| formula | space group | case | method | remark | result |
|---|---|---|---|---|---|
| reaction of H₃PO₄ with Sn(OH)₂F–OSn(OH)₃ (model compound for SnO₂) that cleaves the Sn–O linkage in aqueous solution | - | with 3 extra explicit water molecules and 1 M etchant, route where the new group first attaches to the metal | LC-ωPBE-D3(BJ)/SMD//B3LYP-D4 | this method missed its lab check; no saddle was found, so a constrained structure stands in for it; includes the metal's uptake of water; the metal may hold too few waters; forms with a further bridge, which can be much lower, were left out | ΔG_TS2 (Sn-O breaking + H transfer, T = 25 °C, relative to the free reactants) -77.7 kJ/mol |
| Si-I | - | Ga–Se complex (GaSi–SeSi), charge 0, spin 1/2, about C3v symmetry, nucleus: Si with 3 Si at 2.34 Å and 1 Se at 2.49 Å, with the most spin, mean of 3 alike | PBEsol on HSE06 geometries | probably depends on the cell's size | Voronoi spin population of the atom 0.088 electrons |
| monoclinic ZrO2 | P21/c | Cl on O's site next to Ta on Zr's site, charge +1, spin 1/2, on the O site with 3 Zr at a mean 2.09 Å, about C1 symmetry, nucleus: Ta with 6 O at 2.03 to 2.20 Å and 1 Cl at 2.37 Å, part of the defect and with the most spin | PBEsol on HSE06 geometries | transition-metal guests' couplings missed their lab check; the orbital term is left out, and may be large; the isotropic part lacks core polarization | A_dip(¹⁸¹Ta) (A∥ = A_iso + 2A_dip) 42.0 MHz |
| hexagonal Ru | P6₃/mmc, No. 194 | vacancy-mediated migration of K, replacing ruthenium, with a ruthenium-site vacancy as its partner | RPBE on r2SCAN geometries | the same calculation in r2SCAN missed its lab check on differences between solutes | diffusion activation energy at the equilibrium vacancy concentration 3.62 eV; activation energy for diffusion with a frozen-in vacancy concentration 0.97 eV |
| the reaction Al(CH3)3* → Al(CH3)2* + CH3* on Al-terminated γ-TiAl(110) precovered with 8.8 CH3 per nm² | - | 1.37 nm² cell | RPBE//rev-vdW-DF2 | the layer has a lower arrangement that the search missed; the saddle has no imaginary mode on a rigid slab; the surface itself rearranges; the layer rearranges into a higher form than its reference, and a lower one may exist; the search may have missed a lower arrangement of the layer; may include a further rebuilding of the surface; the layer is metastable | saddle-point energy with respect to the gaseous reactant 4.04 eV |
| Cu2O | Pn-3m | Cl on O's site next to N on O's site, charge 0, atom: N with 5 Cu at 1.82 to 1.89 Å, part of the defect | HSE06 ΔSCF on r2SCAN geometries | such values missed their lab check | N 1s binding energy minus that of nitrogen substituting for oxygen in charge state -1 1.42 eV |
| V2AlC | P63/mmc | Nb migration by the vacancy mechanism, on Al's site, paired with a vacancy of Al | r²SCAN | this method missed its lab check; diffusion in real samples may be far faster | equilibrium-vacancy diffusion activation energy with μ_Al set to bulk Al 4.19 eV |
| MoO2Br2 adsorbed on Mo(321) precovered with 16.2 B per nm² | - | 1.11 nm² cell | r2SCAN+rVV10//rev-vdW-DF2 | the same calculation in rev-vdW-DF2 missed its lab check on clean surfaces; it may split as it lands; an adsorbed state may be short-lived; the search may have missed a lower arrangement of the layer | ΔE_ads relative to the clean surface (positive = weaker adsorption) 3.50 eV |
| acetic acid adsorbed on bare amorphous Al2O3 | - | coverage 0.90 per nm², reacted: split into C2H3O2 (on Al) and H (on O), 1 O-H bond opened | r2SCAN+rVV10 | not checked against measurements; one small patch, and a learned potential made the glass; other products may be lower | reactive chemisorption energy, gas-phase reference (negative = exothermic) -2.47 eV |
| zinc-blende GaAs | F-43m | C on As's site next to a vacancy of As, net spin 1 μB at charge +1 and 0 μB at charge 0 | DD-r2SCAN | one charge is never the lowest (negative U); one vibration describes it poorly; from an extrapolated curve; such values missed their lab check | Huang-Rhys parameter for charge state +1, from the relaxed geometry of charge state 0 75 |
| tetragonal Zn₂SnO₄ | P4₁22, No. 91 | Gd substitutional on Sn (GdSn), μi = μi(pure element) for every species | HSE | the guest's 4f shell is frozen; not checked against measurements | midgap formation energy -2.16 eV; preferred defect charge q with the electron chemical potential at mid-gap -1 e; formation energy at the VBM for charge state +1 -2.07 eV; formation energy at the VBM for charge state -1 -0.51 eV |
| pristine (111) facet of Pt | - | ordered monolayer of the carboxylic acid C13H26O2 (R-COOH → RCOO* + ½ H2, R = dodecyl), packing density 3.75 molecules/nm², 1 per supercell | optB88-vdW on rev-vdW-DF2 geometries | not checked against measurements; noisy by about 0.05 eV | work function of the unfunctionalized surface 6.00 eV |
| SiH₂I₂* dissociation to SiHI₂* + H* on the (112) face of Si-terminated tetragonal WSi₂ carrying 6.4 CH per nm² | - | lateral cell area: 1.24 nm² | harmonic transition-state theory on RPBE//rev-vdW-DF2 | the surface itself rearranges; the layer rearranges into a higher form than its reference, and a lower one may exist; any barrier to entering the layer is left out; the saddle is mainly another motion than the bond's breaking | log10 of the reactive sticking coefficient at 300 °C, neglecting site blocking by the layer -13.7 |
| a free-standing (001) film of 6 cation layers cut from polar orthorhombic (Pca21) ZrO2 | - | polar axis c, 1×2 cell, with 2 × (OH⁻ added on the positive face and H⁺ added on the negative face), doped with 1 La for Zr and 1 F for O per 53 Å² cell, dopants in the outermost cation layer at the polarization's positive face | r2SCAN+rVV10 | not checked against measurements; sensitive to the arrangement of H | doping-induced change in the vacuum level difference (positive polar surface minus negative polar surface) 0.13 eV |
| ZB InP | - | Mg–P complex (MgIn–PIn), charge 0, spin 1/2, about C1 symmetry, nucleus: In with 4 P at 2.54 to 2.61 Å, 6.43 Å from the atom with the most spin | HSE | the isotropic part lacks core polarization | isotropic hyperfine coupling constant a_iso for ¹¹⁵In 121 MHz; ¹¹⁵In anisotropic HF coupling A_aniso (A∥ = A_iso + 2A_aniso) 5.80 MHz |
| P vacancy (V_P) near the heterojunction of pseudomorphic In₀.₅Ga₀.₅As with InP(001) | - | 5.2 Å from interface 1 on the InP side, site with 4 In neighbors | HSE | one site in one model; this method missed its lab check | Hubbard U of the defect level, U_eff, with q = +2 as the middle charge state -0.39 eV; Hubbard U of the defect level, U_eff, with q = +1 as the middle charge state 1.12 eV; Hubbard U of the defect level, U_eff, with q = 0 as the middle charge state -0.19 eV |
| (101) surface of α-cristobalite SiO₂ with 4.9 Q³ silanols/nm² | - | band of the Si-O stretch of OH bonded to Si (mixed with the motion of the slab's own bonds; the lower in wavenumber of 2 such; one mode per cell) at the reacting site after the step O-H* + SiH3(NiPr2) → O-SiH3* + HNiPr2, A_cell = 1.6 nm² | GGA-PBEsol | another conformer than in r2SCAN+rVV10; the product may have lower forms | average length of the stretching bonds 1.638 angstrom |
| a-Ga-Zn-O (cation ratio Ga:Zn = 1:5) | - | O atom (of a hydroxyl; neighbours Zn at 2.02 Å (which has 4 O), Zn at 2.06 Å (5 O), Zn at 2.06 Å (4 O); H at 0.975 Å; 0.97 Å from the defect) at interstitial H (charge +1; as a hydroxyl; nearest metals Zn at 2.4 Å, Zn at 2.4 Å, Zn at 2.5 Å, Zn at 2.6 Å and Zn at 2.8 Å) | LAK ΔSCF on r2SCAN geometries | a learned potential made the glass; includes a lasting rearrangement of the glass; without the cell's charged background, about 0.2 eV higher per unit of positive charge | ΔBE(O 1s) relative to the O mean in the defect-free film 1.75 eV |
| alpha-Ge | - | substitutional Nb dopant (NbGe) | r2SCAN with HSE06 band edges | an unsure finite-size correction; unreliable, as a larger cell changes the relaxation energy greatly; this method missed its lab check on levels | dFC (electron capture, initial charge state 0) 0.16 eV; average vibrational quantum for electron capture by a centre of charge 0 22 meV |
| an adlayer of EtCp on Al-terminated NiAl(100) | - | 1.49 nm² cell | optB88-vdW//rev-vdW-DF2 | not checked against measurements; a forced packing, past saturation | mean formation energy per adsorbate at 5.4 per nm², against CH₄(g) and H₂(g) 6.61 eV |
| amorphous In-Ga-Zn oxide (In:Ga:Zn = 10:1:1) | - | O atom (bonded to 3 In and 1 Zn; 3.85 Å from the defect) at an O vacancy with one H 3.1 Å away (charge -1; as H on metal; the missing O was bonded to 4 In; the metals nearest to the vacant site are In at 1.7 Å, In at 1.9 Å, In at 2.2 Å, In at 3.1 Å and In at 3.7 Å) | HSE06 on r2SCAN geometries | such values missed their lab check; a learned potential made the glass; it may ionize in a larger cell; metals trap two of the electrons, and in HSE06 such forms are almost never as stable as charge +1 | C_Q (e²qQ/h) of ¹⁷O -3.05 MHz |
| monoclinic HfO₂(1̄11) hydroxylated to 2.3 bridged and 2.3 terminal OH groups/nm² | - | surface O atom (bonded to 3 Hf, and to Zr of the adsorbate; 1.5 Å below the adsorbate-free surface's top heavy atom) beside the adsorbed product of the step O-H* + O-Zr(C5H5)(NMe2)2* → (O)2Zr(C5H5)(NMe2)* + HNMe2 (earlier: ZrCp(NMe2)3 binds at O-H and loses NMe2 as HNMe2), surface coverage 0.76 nm⁻² | HSE06 ΔSCF on r2SCAN+rVV10 geometries | its lab check passed, but had no case like this; the product may have lower forms | O 1s binding energy (referenced to the vacuum level of the adsorbate-free surface, calibrated to one measured line) 535.22 eV; O 1s core-level shift with respect to the substrate line 0.02 eV |
| ordered Hf₀.₅Zr₀.₅O₂ | Pc, No. 7 | S substitutional on O (SO), O site, CN = 2 Hf + 2 Zr, ⟨d⟩ = 2.19 Å, M = 0 μB (q = +4) and 1 μB (q = +3), metastable geometry for q = +3 | HSE | it has rearranged away from the named sites; one charge is never the lowest (negative U); one vibration describes it poorly; such values missed their lab check | Huang-Rhys parameter for charge state +4, from the relaxed geometry of charge state +3 67; energy of the effective phonon mode at charge +4, 1D configuration coordinate for the +4/+3 transition 40 meV; Huang-Rhys parameter for charge state +3, from the relaxed geometry of charge state +4 60; energy of the effective phonon mode at charge +3, 1D configuration coordinate for the +4/+3 transition 31 meV |
| Si0.5Ge0.5(100)-(2×1), with one Cl on each dimer atom | - | etch step (*Ge)(*Si)GeCl2 + H(g) → (*Ge)GeHCl2 + *Si• (H• breaking the Ge-Si back bond, from the Ge side; once the site has reacted with 1 Cl2), at a site with one Ge that starts bonded to Cl at 2.18, Cl at 2.27, Si at 2.44 and Ge at 2.52 Å, whose 2.44 Å bond breaks, 1.22 nm² cell | HSE06-D3(BJ)//r2SCAN+rVV10 with a ωB97M-V cluster correction | r2SCAN+rVV10 missed its lab check on barriers; a lower path may exist; for an etchant aimed at that atom, though a free one may go elsewhere; includes the strain of a crowded layer; one random arrangement of the alloy; semilocal DFT tends to lower or remove radicals' barriers | activation energy from the adsorbed state 0.17 eV; transition-state energy relative to the separated reactants 0.19 eV; reverse activation energy 1.59 eV; overall energy barrier (largest rise from any state to a later one) 0.19 eV |
| O vacancy with added NH near the interface of SiO2 on Si(001) (model 2) | - | 5.2 Å from interface 1 on the amorphous SiO₂ side | r²SCAN | one site in one model; not checked against measurements | passivation reaction energy (negative if exothermic) exchanging atoms with N₂ molecules and H₂ molecules at a Fermi level at mid-gap of Si -3.39 eV; ΔEr of passivation by NH₃ releasing H₂ (ΔEr < 0 exothermic), EF = midgap of Si -2.40 eV |
| a free-standing (010) film of 10 cation layers cut from β (C2/m) Ga2O3 | - | indexed on a 12.2 × 3.0 × 5.8 Å cell, with 2 H2O taken up on each face per 69 Å² cell | r2SCAN+rVV10 | not checked against measurements; sensitive to the arrangement of H | ⟨d_bond⟩ in cation layer 7 from the higher-E_vac face 1.931 angstrom; ⟨d_bond⟩ in cation layer 8 from the higher-E_vac face 1.927 angstrom; ⟨d_bond⟩ in cation layer 9 from the higher-E_vac face 1.942 angstrom; ⟨d_bond⟩ in cation layer 10 from the higher-E_vac face 1.858 angstrom |
| zinc-blende GaP | F-43m | Pt on Ga's site, charge -2, spin 1/2, about Cs symmetry, nucleus: P with 4 Ga at 2.35 to 2.38 Å, 5.88 Å from the atom with the most spin | DD-PBE0 on HSE06 geometries | - | Voronoi spin population of the atom 0.013 electrons |
| a-InGaZnO (In:Ga:Zn = 2:1:1) | - | O atom (bonded to 2 In and 1 Ga; 3.79 Å from the defect) at an O vacancy with one H 3.1 Å away (charge -1; as H on metal; the missing O was bonded to 1 Ga and 2 Zn; the metals nearest to the vacant site are Zn at 1.6 Å, Ga at 1.6 Å, Zn at 2.2 Å, Zn at 2.6 Å and In at 3.3 Å) | HSE06 on r2SCAN geometries | such values missed their lab check; a learned potential made the glass; the structure isn't a minimum in HSE06; it may ionize in a larger cell; metals trap two of the electrons, and in HSE06 such forms are almost never as stable as charge +1 | C_Q (e²qQ/h) of ¹⁷O 5.24 MHz |
| 2H-WSe₂ | - | O–P complex (OSe–PSe), 2H polytype, at the measured lattice, charge -1, C3v symmetry, local vibrational mode: the 4th highest of 5, 2-fold degenerate | r²SCAN | may lie within the host's longitudinal optical band | fractional contribution of the defect's phosphorus atom to the kinetic energy of the mode 0.87; fraction of the mode's kinetic energy on a W atom 2.07 Å from the defect's O atom (largest fraction among 3 such atoms) 0.04; fraction of the mode's kinetic energy on a W atom 2.07 Å from the defect's O atom (2nd largest fraction among 3 such atoms) 0.04; 3rd highest kinetic energy distribution (KED) fraction among the 3 tungsten atoms 2.07 Å from the defect's oxygen 0.03 |
| Zr silicate Zr-O scission by HF with H₃O⁺ (aqueous, cluster model ZrF₃-OSi(OH)₃) | - | 1 M preassembled etchant plus 3 more explicit water molecules, initial binding of the incoming ligand at the metal, not the lowest channel identified | r2SCAN-D4/SMD//B3LYP-D4 | this method missed its lab check; the metal has fewer neighbors than in many solids, so may react far more easily than its film; the metal may hold too few waters; ωB97M-V's barriers on metals are below measured ones; forms with a further bridge, which can be much lower, were left out | Δ‡G at 25 °C (greatest increase from the reactants or any preceding local minimum) 35.2 kJ/mol |
| indium on the hafnium site near the interface of a-HfO₂ on a-In₂O₃ | - | 1.3 Å from interface 1 in a-HfO₂, coordinated by 6 O | HSE | one site in one model; this method missed its lab check | isotropic 17O hyperfine parameter at the most spin-polarized atom in charge state 0 -67.7 MHz |
| zinc-blende ZnSe | F-43m | C on Zn's site | DD-RSH-CAM | - | (−1/−2) double acceptor level above the valence band 2.63 eV; (−1/−2) double acceptor level below the conduction band 0.45 eV |